First-principles data

According to r²SCAN+rVV10, the ligand transfer F* + SiHCl(CH3)2 → Cl* + SiHF(CH3)2, which hands Cl to a top Ga atom (originally bonded to 5 F) on amorphous GaF3 (1.39 nm² cell) (remark: one site of one small amorphous model) has a d_Cl-Ga (new bond, product) of 2.08 Å.